formula; space group; system; theory; remark; result
single O atom inserted into amorphous Ir45Ta55; -; one simulation cell, preferred (lowest-energy) site, with Ta at 2.10, 2.12, 2.16, 2.23, 2.50 Å; r2SCAN; "a most stable site has a host atom moved to another place, and a lower one may have been missed; a learned potential made the glass"; "Bader charge of O -1.35 e; rough partial volume of O 4.1 Å³; largest displacement of a host atom (one of Ir) 3.25 Å"
tetragonal SrTiO3; I4/mcm; Al on Ti's site next to a vacancy of O, charge +1, on the O site with 2 Ti at 1.96 Å and 4 Sr at 2.76 Å; r2SCAN; -; "Bader charge of O (mean over 4 atoms 2.0 Å from the defect's centre) -1.45 e; Bader charge of O (one atom 2.9 Å from the defect's centre) -1.47 e; Bader charge of Sr (mean over 4 atoms 3.0 Å from the defect's centre) 1.62 e; Bader charge of Ti (one atom 3.2 Å from the defect's centre) 2.20 e; Bader charge of O (mean over 4 atoms 3.4 Å from the defect's centre) -1.32 e; Bader charge of Sr (one atom 3.9 Å from the defect's centre) 1.63 e"
β-Si3N4(0001) with 6.0 NH2 and 6.0 NH per nm²; -; "O atom (in a molecule with no bond to the surface; bonded to C and Si; one of 3 alike) of intact adsorbed (3-aminopropyl)triethoxysilane, coverage 0.67 per nm²"; r²SCAN on r²SCAN+rVV10 geometries; -; "Bader charge of O (ground state) -1.40 e; Bader charge of O (with the core hole, counting its charge) -0.79 e; adsorbate's gain of Bader electrons with the core hole (which overstates the charge transfer) 0.05; range of the initial-state O 1s shifts over the like atoms (highest less lowest) 0.06 eV"
2H-molybdenum disulfide; -; O_{S}–W_{Mo}, 2H polytype, at the measured lattice, charge 0, atom: O with 1 W at 2.05 Å and 2 Mo at 2.08 Å, part of the defect; r2SCAN; -; Bader charge of O (ground state) -1.05 e
hydroxylated monoclinic HfO2(-111) surface (2.3 terminal OH/nm², 2.3 bridging OH/nm²); -; "surface O atom (bonded to Hf, and to Si of the adsorbate; accepting an H bond from O; 0.1 Å above the adsorbate-free surface's top heavy atom) beside reacted SiMe2Cl2 (split into C2H6ClSi (on Hf and O) and Cl (on Hf)), adsorbate coverage of 0.76 per nm²"; r²SCAN on r²SCAN+rVV10 geometries; other products may be lower; "Bader charge of O (ground state) -1.50 e; Bader charge of O (with the core hole, counting its charge) -0.87 e"
monoclinic gallium oxide; -; Al_{Ga}–Hf_{Ga}, net charge +1, at the Ga lattice position having 6 O atoms 1.94 to 2.07 Å away; r2SCAN; -; "Bader charge of O (one atom 3.2 Å from the defect's centre) -1.40 e; Bader charge of O (one atom 3.3 Å from the defect's centre) -1.39 e; Bader charge of O (mean over 2 atoms 3.4 Å from the defect's centre) -1.31 e; Bader charge of O (one atom 3.7 Å from the defect's centre) -1.30 e; Bader charge of Ga (one atom 4.1 Å from the defect's centre) 2.00 e; Bader charge of Ga (one atom 4.3 Å from the defect's centre) 1.92 e"
pristine Cu(111); -; "O atom (bonded to C and Si; one of 3 alike) of intact adsorbed (3-aminopropyl)triethoxysilane, adsorbate coverage of 0.67 per nm²"; r²SCAN on r²SCAN+rVV10 geometries; -; "Bader charge of O (ground state) -1.40 e; range of the initial-state O 1s shifts over the like atoms (highest less lowest) 0.15 eV"
TiN(111) with a complete O monolayer at the would-be N positions and 1/3 ML of H bound to O; -; "surface O atom (bonded to 3 Ti; 0.2 Å below the adsorbate-free surface's top heavy atom) beside the adsorbed product of the step O-H* + AlMe3 → O-AlMe2* + CH4, adsorbate coverage of 1.08 per nm²"; r²SCAN on r²SCAN+rVV10 geometries; "an idealized termination; the product may have lower forms"; "Bader charge of O (ground state) -1.20 e; Bader charge of O (with the core hole, counting its charge) -0.80 e"
hydroxylated hexagonal La2O3(0001), with 10.0 OH per nm²; -; "O atom (in C3H8AlO2; bonded to C and Al; accepting 2 H bonds from O) of the adsorbed product of the step O-AlMe(OiPr)* + H2O → O-Al(OH)(OiPr)* + CH4 (earlier: AlMe2(OiPr) monomer binds at O-H and loses Me as CH4), coverage 0.83 per nm²"; r²SCAN on r²SCAN+rVV10 geometries; "one of several forms of this termination; the surface is metastable, as it has a lower form; the product may have lower forms; a little less sure, as it converged slowly"; "Bader charge of O (with the core hole, counting its charge) -0.79 e; adsorbate's gain of Bader electrons with the core hole (which overstates the charge transfer) 0.14"
alpha-Al2O3; R-3c; Ga on Al's site next to Ga on Al's site, charge 0; r2SCAN; -; "Bader charge of O (mean over 3 atoms 1.5 Å from the defect's centre) -1.54 e; Bader charge of O (mean over 6 atoms 2.8 Å from the defect's centre) -1.58 e; Bader charge of Al (mean over 5 atoms 2.9 Å from the defect's centre) 2.52 e"
a-SiO2 (4.1 OH/nm²); -; "surface O atom (bonded to Si, and to Ti of the adsorbate; 0.5 Å below the adsorbate-free surface's top heavy atom; one of 2 alike) beside the adsorbed product of the step O-H* + O-TiI3* → (O)2TiI2* + HI (earlier: TiI4 binds at O-H and loses I as HI), adsorbate coverage of 0.69 per nm²"; r²SCAN on r²SCAN+rVV10 geometries; "one small patch, and a learned potential made the glass; the surface is metastable, as it has a lower form; the product may have lower forms"; "Bader charge of O (ground state) -1.34 e; Bader charge of O (with the core hole, counting its charge) -0.80 e"
rhombohedral lanthanum aluminate; R-3c; F_{O}–Mg_{Al}, in the q = 0 charge state; r2SCAN; -; "Bader charge of O (mean over 4 atoms 2.2 Å from the defect's centre) -1.52 e; Bader charge of La (one atom 2.8 Å from the defect's centre) 2.16 e; Bader charge of La (mean over 2 atoms 2.9 Å from the defect's centre) 2.15 e; Bader charge of Al (one atom 2.9 Å from the defect's centre) 2.52 e; Bader charge of O (one atom 3.0 Å from the defect's centre) -1.52 e; Bader charge of La (one atom 3.0 Å from the defect's centre) 2.15 e"
clean c-TaN(100) with a distorted structure; -; "O atom (bonded to C and Ti, and to Ta of the surface; one of 4 alike) of intact adsorbed Ti(OiPr)4, adsorbate coverage of 0.65 per nm²"; r²SCAN on r²SCAN+rVV10 geometries; "the thin slab distorts; the surface is metastable, as it has a lower form; the hole is probably overscreened in this small cell"; "Bader charge of O (with the core hole, counting its charge) -0.75 e; adsorbate's gain of Bader electrons with the core hole (which overstates the charge transfer) 0.56"
orthorhombic Hf0.5Zr0.5O2 between W(001) electrodes; -; "O atom (bonded to 2 Zr at 2.13 to 2.31 Å and 2 Hf at 2.17 to 2.30 Å; 3.5 Å from the defect's centre; 4.1 Å into the orthorhombic Hf0.5Zr0.5O2 from the electrode's outer plane that the polarization points away from) at interstitial H (1.5 Å into the orthorhombic Hf0.5Zr0.5O2 from the electrode's outer plane that the polarization points away from) in a stack"; r2SCAN; one small model of the interface; "Bader charge of O (ground state) -1.38 e; gain of electrons on the atom with a core hole (in the bands within about 1 eV of the Fermi level) 0.00"
hydroxylated (-111) surface of monoclinic ZrO2 with 4.5 bridging OH groups per nm²; -; "surface O atom (bonded to H and Zr, and to Si of the adsorbate; 0.9 Å above the adsorbate-free surface's top heavy atom) beside intact adsorbed SiCl4, adsorbate coverage of 0.75 per nm²"; r²SCAN on r²SCAN+rVV10 geometries; "partly dissociated, with a bond stretched by over 18%; a bond of the surface opens"; "Bader charge of O (ground state) -1.42 e; Bader charge of O (with the core hole, counting its charge) -0.93 e"
OH-terminated GaN(0001) with H2O replacing OH on one in four of the top Ga atoms; -; "surface O atom (bonded to Mo of the adsorbate; accepting an H bond from O; 1.6 Å above the adsorbate-free surface's top heavy atom) beside reacted MoF6 (turned into F6MoO (with O from the slab, on Ga)), adsorbate coverage of 0.95 per nm²"; r²SCAN on r²SCAN+rVV10 geometries; "the slab has an unscreened polarization field; the surface is metastable, as it has a lower form; other products may be lower; less sure, as electrons probably drifted into a level that the hole pulls down"; Bader charge of O (with the core hole, counting its charge) -0.49 e